Computed values

## reactant complex of the gas-phase reaction Mo(cyclo[CH2CHCHCHCHCHCH])(CO)2 + Si(OH)(OSiH3)3 → MoH(OSi(OSiH3)3)(cyclo[CH2CHCHCHCHCHCH])(CO)2, singlet; second reactant: a molecular model of a lone silanol; surface modeled: silica
ωB97X-D3(BJ) results
Mayer bond order of the extra carbon–silicon bond connecting the two reactant fragments: 0.14
net charge of the first reactant fragment from Hirshfeld population analysis: 0.28 e